First-principles data

Crystal & Space group & System & Method & Remark & Net spin moment of the cell [μB] & Largest spin moment on one atom [μB] \\
\hline
Ruddlesden–Popper Sr3Ti2O7 & I4/mmm & As substituting for O (site 2 of 3), 1 in 14 & r²SCAN & - & 1.002 & 0.352 \\
Mn$_{4}$C & Pm$\bar{3}$m, #221 & neutral missing Mn atom ($\mathrm{V_{Mn}}$) (14-fold site), 40-atom simulation cell & r²SCAN & doubtful: a reported test of magnetic order or of stability may not show what is said of it & 97.95 & 4.136 \\